Simulation summary

Calculations on an O atom (bonded to 2 In and 1 Ga at 1.85 to 2.10 Å) in low-density a-InGaZnO4 (ρ = 5.24 g/cm³) (quenched, defect-free, sample ID 8) with HSE06 on r2SCAN geometries (remark: such values missed their lab check; a learned potential made the glass) yield a C_Q (e²qQ/h) of ¹⁷O of 5.32 MHz.